Simulation summary

Formula	Space group	System	Method	Remark	Total energy minus that of the C2/m configuration in which 56% of pairs are unlike [meV atom⁻¹]
BiSbSeTe2	C2/m	C2/m order with 67% unlike pairs	HSE03	doubtful: it includes the strain energy of another functional's geometry	1.230
BiSbTe3	Cm	-	r2SCAN+D3(BJ)	doubtful: it includes the strain energy of another functional's geometry	2.100
BaSrCuO₃	C2/m, no. 12	ordering with C2/m symmetry, 44% of pairs unlike	GGA-PBE	-	-1.396
Sn₃S₂Se₄	C2/m, no. 12	ordering with C2/m symmetry, 33% of pairs unlike	r2SCAN+rVV10	doubtful: it includes the strain energy of another functional's geometry	-0.844